tetragonal MoNbAl₂ [P4/mmm] (at the lattice parameters of TiNbAl₂) was studied in DFT (LDA) (remark: doubtful), where its average v_F equals 4.868 10⁵ m/s.
Within BEEF-vdW, L12 Pt₃Ag (remark: doubtful) is found to have an average v_F of 3.656 10⁵ m/s.